Compound, Space group, Case, Method, Remark, Result
outward diffusion of H at the Ru/Si-terminated CsCl-type RuSi(110) surface, -, "1.4 H atoms/nm², from its most stable site 2.15 to 4.3 Å deep to that up to 2.15 Å deep, no tunneling", r²SCAN+rVV10 + harmonic transition-state theory on rescaled rev-vdW-DF2 geometries and vibrations, not checked against measurements, log10 k (k in s⁻¹) at 200 °C 11.8; log10 k (k in s⁻¹) at 300 °C 12.1; log10 k (k in s⁻¹) at 400 °C 12.2
wet-etch step in which HF in water breaks the Ga-P bond of the GaP cluster model Ga(OH)₂(H₂O)-PH₂, -, "2 further explicit waters, etchant at 1 mol/L, a path on which the metal first binds the new group", ωB97M-V/SMD//B3LYP-D4, "this method missed its lab check; the metal has fewer neighbors than in many solids, so may react far more easily than its film; the metal may hold too few waters; ωB97M-V's barriers on metals are below measured ones", Gibbs free energy barrier at 25 °C (largest rise from the reactants or any preceding minimum) 70.4 kJ mol⁻¹; log10(k_Eyring/s⁻¹) per bond at 25 °C with 1 mol/L etchant 0.5
amorphous Al₂O₃ with 7.2×10¹⁴ OH/cm², -, "MoO2Cl2 adsorbed on a full inhibitor layer of pyridine (bound by pyridine → pyridine*; 0.9 per nm²), 1.11 nm² cell, gas at 10 Pa", transition-state theory on r²SCAN+rVV10, not checked against measurements; one patch of a glass that a learned potential made; the slab has a lower form; with estimated vibrations, "log10 of the fractional coverage of physisorbed or chemisorbed intact molecules in equilibrium with the gas at 400 °C, not counting reactions -1.0"
SiC, "F4̄3m, cubic", "Frank partial of vacancy type, Burgers vector 1/3⟨111⟩, line along ⟨110⟩, fault plane (111), lowest core structure found, dipole array with cores 13 Å apart", r2SCAN, "not checked against measurements; the cell has little or no gap, so it may not be converged", most acute bond angle at the silicon core 77 deg; upper limit of the bond-angle range at the Si core 150 deg
"fluorinated bixbyite In₂O₃(111) with 3.4 bridging F per nm², after 3.4 O per nm² were each swapped for 2 F", -, "removal of one surface atom as InF3(g), 1.78 nm² cell", r²SCAN+rVV10, "not checked against measurements; a rebuilt layer, which a real surface needn't reach; an upper bound", "lowest removal energy found among the sites, with any ligands supplied by the surface 5.36 eV"
amorphous Ga-Zn-O with Ga:Zn = 5:1, -, "Ga atom (neighbours O at 1.82, 1.83, 1.87 and 1.87 Å; nearest metal Ga at 3.05 Å; 4.28 Å from the defect) at an O vacancy holding one H (charge 0; as H on metal; the missing O was bonded to 3 Ga; nearest metals Ga at 1.7 Å, Ga at 2.2 Å, Ga at 2.3 Å, Zn at 3.2 Å and Ga at 3.5 Å)", LAK on r²SCAN geometries, a learned potential made the glass; this form is never the stable one in HSE06, s contribution to the local spin moment in the PAW sphere 0.004 electrons; p-electron spin moment of the atom within its PAW sphere 0.003 electrons; atomic d spin population ρd within the PAW radius 0.001 electrons
IrAl, "Pm3̄m, cubic", "Mg on Al's site at the antiphase boundary on (110), with a shift of 1/2[1-11], after sliding sideways from the ideal structure", PBEsol on r²SCAN geometries, not checked against measurements; the reference site may not be converged, "segregation energy at the site closest to the fault plane (negative = bound) 0.635 eV; minimum segregation energy among sites near the fault, negative if attractive 0.259 eV"
GaP, "F4̄3m, cubic", "Si on P's site at the antiphase boundary on (110), after sliding sideways from the ideal structure, charge -1, relative to its site in the bulk", r²SCAN (VASP), not checked against measurements; the reference site may not be converged, site energy at 1.0 Å from the fault center with 1 P and 3 Ga neighbors -0.522 eV; relative energy of the site adjacent to 4 gallium atoms at a distance of 2.9 Å from the middle of the fault 0.075 eV; relative energy of the site adjacent to 4 gallium atoms at a distance of 4.8 Å from the middle of the fault -0.023 eV; relative energy of the site adjacent to 4 gallium atoms at a distance of 6.8 Å from the middle of the fault 0.050 eV
[BiCl₃(H₂O)₃](aq), -, "octahedral, singlet", ωB97M-V/SMD//B3LYP-D4 with 12 explicit outer waters, -, net intrinsic atomic orbital charge of the outer-sphere water molecules 0.15 e
Hf₂Ni₂Sn, "P4/mbm, tetragonal", -, LAK, not checked against measurements; the lattice has imaginary phonons at 295 K in one or more functionals, ballistic conductance per unit area across the (001) plane 0.698 ×10¹⁵ S/m²; ballistic conductance per unit area across the (100) plane 0.240 ×10¹⁵ S/m²; ballistic conductance per unit area across the (110) plane 0.232 ×10¹⁵ S/m²; ballistic conductance per unit area across the (101) plane 0.644 ×10¹⁵ S/m²; ballistic conductance per unit area across the (111) plane 0.602 ×10¹⁵ S/m²; direction-averaged specific Sharvin conductance 0.432 ×10¹⁵ S/m²
amorphous In-Zn-O with In:Zn = 2:1, -, "Zn atom (bonded to 4 O; 3.43 Å from the defect) at an O vacancy holding one H (charge +1; as H on metal; the missing O was bonded to 2 In and 2 Zn; nearest metals In at 2.1 Å, Zn at 2.2 Å, Zn at 2.6 Å, In at 2.6 Å and Zn at 3.3 Å)", LAK on r²SCAN geometries, such values missed their lab check; a learned potential made the glass, ⁶⁷Zn quadrupole coupling constant (C_Q) -25.4 MHz
"polar orthorhombic (Pca21) ZrO2 with Sr on 6.25% of the cation sites and compensating vacancies on 3.12% of the O sites, with the dopants filling adjacent cation planes in turn, normal to the polar phase's c axis", -, "stress-free, Zr30Sr2O62 cell, uniform polarization reversal with oxygen crossing the cation planes, through Pbcm", HSE06 on r²SCAN+rVV10 geometries, not checked against measurements, switching barrier Eb 157.4 meV per formula unit